First-principles data

Q: What does HSE06-D3(BJ) on r2SCAN+rVV10 geometries give for a bilayer of GaSe-type GaInS2 (S-In-Ga-S from the bottom) on GaSe in AbbA BaaB stacking (stacking written from the bottom layer up, anion sites capitalized, lattice mismatch fully accommodated by strain) (remark: not checked against measurements)?
A: The electrostatic potential step (vacuum above minus below) is 363.7 mV.

Q: What does rev-vdW-DF2 give for a bilayer of boron phosphide on MoSSe (S-Mo-Se from the bottom) in AbA Bc stacking (stacking written from the bottom layer up, anion sites capitalized, lattice mismatch fully accommodated by strain) (remark: not checked against measurements)?
A: The electrostatic potential step (vacuum above minus below) is 890.6 mV, the interlayer shear mode of rigid layers is 30.3 cm-1 and the interlayer breathing mode of rigid layers is 58.2 cm-1.